Q: What does ωB97M-V/SMD//B3LYP-D4 give for the Si-O bond cleavage of Si(OH)F2-OH by aqueous HF together with H3PO4 (3 additional explicit water molecules, 1 M preassociated etchant, associative pathway) (remark: this method missed its lab check)?
A: The Gibbs energy of the reactant complex relative to the separated reactants (25 °C) is 28.2 kJ/mol, the Gibbs energy of the first transition state relative to the separated reactants (Si-F forms, 25 °C) is 32.6 kJ/mol, the Gibbs energy of the first intermediate relative to the separated reactants (adduct, 25 °C) is 4.4 kJ/mol, the Gibbs energy of the second transition state relative to the separated reactants (H transfer, 25 °C) is 14.6 kJ/mol, the Gibbs energy of the second intermediate relative to the separated reactants (adduct, 25 °C) is 12.6 kJ/mol and the Gibbs energy of the product complex relative to the separated reactants (25 °C) is 10.4 kJ/mol.

Task: estimate the LC-ωPBE-D3(BJ)/SMD//B3LYP-D4 result for the aqueous cleavage of the Si-Si bond of SiH(OSiH3)2-SiH3 (a cluster model of silicon's native oxide) by acid hydrolysis with H3O⁺ (direct reaction in 1 M etchant without forming an adduct, 3 extra explicit solvent waters) (remark: this method missed its lab check; probably too high, as the hydronium must stay beside the bond).
Answer: Gibbs energy of the reactant complex relative to the separated reactants (25 °C) 42.9 kJ/mol, Gibbs energy of the transition state relative to the separated reactants (Si-O forms, Si-Si breaks and 2 H transfers, 25 °C) 168.9 kJ/mol and Gibbs energy of the product complex relative to the separated reactants (25 °C) -64.3 kJ/mol

Task: estimate the LC-ωPBE-D3(BJ)/SMD//B3LYP-D4 result for hydrolytic Si–N scission by the acid H3O⁺(aq) in a SiF3-NHSiH3 cluster representing silicon nitride (associative pathway, 2 additional explicit waters, etchant concentration 1 mol/L) (remark: this method missed its lab check).
Answer: Gibbs energy of the reactant complex relative to the separated reactants (25 °C) 33.8 kJ/mol, Gibbs energy of the first transition state relative to the separated reactants (Si-O forms, 25 °C) 56.6 kJ/mol, Gibbs energy of the first intermediate relative to the separated reactants (adduct, 25 °C) 49.9 kJ/mol, Gibbs energy of the second transition state relative to the separated reactants (H transfer, 25 °C) 46.9 kJ/mol, Gibbs energy of the second intermediate relative to the separated reactants (adduct, 25 °C) 2.9 kJ/mol and Gibbs energy of the third transition state relative to the separated reactants (Si-O forms, 25 °C) 23.1 kJ/mol

Q: What does PBE0-D3(BJ)/SMD//B3LYP-D4 give for the cleavage of the Si–Si bond in the Si cluster model Si(SiH3)(OH)2-SiH3 by aqueous OH⁻ (associative pathway, 4 additional explicit waters, etchant concentration 1 mol/L) (remark: this method missed its lab check)?
A: The Gibbs energy of the reactant complex relative to the separated reactants (25 °C) is -24.2 kJ/mol, the Gibbs energy of the first transition state relative to the separated reactants (Si-O forms, 25 °C) is 37.9 kJ/mol, the Gibbs energy of the first intermediate relative to the separated reactants (adduct, 25 °C) is 16.5 kJ/mol, the Gibbs energy of the second intermediate relative to the separated reactants (with the bond broken and a new group on the center, 25 °C) is -11.6 kJ/mol, the Gibbs energy of the third transition state relative to the separated reactants (H transfer, 25 °C) is -10.3 kJ/mol and the Gibbs energy of the product complex relative to the separated reactants (25 °C) is -106.4 kJ/mol.

Task: estimate the r2SCAN-D4/SMD//B3LYP-D4 result for the cleavage of the Si-H bond of SiH(GeH3)2-H (a cluster model of SiGe) by F⁻ with NH4⁺ in aqueous solution (3 additional explicit water molecules, 1 M preassociated etchant, associative pathway) (remark: this method missed its lab check).
Answer: Gibbs energy of the reactant complex relative to the separated reactants (25 °C) 28.1 kJ/mol, Gibbs energy of the first transition state relative to the separated reactants (Si-F forms, 25 °C) 70.0 kJ/mol, Gibbs energy of the intermediate relative to the separated reactants (adduct, 25 °C) 53.0 kJ/mol, Gibbs energy of the second transition state relative to the separated reactants (Si-H breaks and H transfer, 25 °C) 87.0 kJ/mol and Gibbs energy of the product complex relative to the separated reactants (25 °C) -4.8 kJ/mol

Task: estimate the LC-ωPBE-D3(BJ)/SMD//B3LYP-D4 result for the aqueous scission of the tungsten–oxygen bond in WO2(OH)-OWO2OH (a molecular model for WO3) by HF in the presence of H3O⁺ (microsolvated by 3 additional H2O, c(preassociated etchant) = 1 mol/L, entering ligand first adds to the metal center) (remark: this method missed its lab check; includes the metal's uptake of water; the metal may hold too few waters; forms with a further bridge, which can be much lower, were left out).
Answer: Gibbs energy of the reactant complex relative to the separated reactants (25 °C) -26.4 kJ/mol, Gibbs energy of the first transition state relative to the separated reactants (W-F forms and H transfer, 25 °C) -7.0 kJ/mol, Gibbs energy of the intermediate relative to the separated reactants (with the bond whole and a new group other than water on the metal, 25 °C) -62.0 kJ/mol and Gibbs energy of the product complex relative to the separated reactants (25 °C) -41.6 kJ/mol

Q: What does ωB97M-V/C-PCM//B3LYP-D4 give for In–As bond scission in In(OH)2(H2O)-AsH2, a molecular model of InAs, via acidic hydrolysis with H3O⁺ in water (1 extra explicit H2O, 1 M etchant, hydrolysis) (remark: this method missed its lab check; includes the metal's uptake of water; the metal may hold too few waters; with so few waters the separated reactants lie too high, so the etchant seems too reactive)?
A: The Gibbs energy of the reactant complex relative to the separated reactants (25 °C) is -81.4 kJ/mol, the Gibbs energy of the first transition state relative to the separated reactants (3 H transfers, 25 °C) is 60.7 kJ/mol, the Gibbs energy of the intermediate relative to the separated reactants (with the bond whole and no new group other than water on the metal, 25 °C) is 0.5 kJ/mol and the Gibbs energy of the product complex relative to the separated reactants (25 °C) is 9.1 kJ/mol.

Q: What does ωB97M-V/C-PCM//B3LYP-D4 give for the aqueous cleavage of the Si-Si bond of SiH2(NH2)-SiH3 (a cluster model of silicon-rich nitride) by water (3 further explicit waters, in pure water, associative path) (remark: this method missed its lab check)?
A: The Gibbs energy of the reactant complex relative to the separated reactants (25 °C) is 20.3 kJ/mol, the Gibbs energy of the first transition state relative to the separated reactants (Si-O forms and 4 H transfers, 25 °C) is 77.1 kJ/mol, the Gibbs energy of the first intermediate relative to the separated reactants (adduct, 25 °C) is -6.4 kJ/mol, the Gibbs energy of the second transition state relative to the separated reactants (Si-Si breaks, 25 °C) is 60.5 kJ/mol, the Gibbs energy of the second intermediate relative to the separated reactants (with the bond broken and a new group on the center, 25 °C) is 52.7 kJ/mol and the Gibbs energy of the product complex relative to the separated reactants (25 °C) is -108.7 kJ/mol.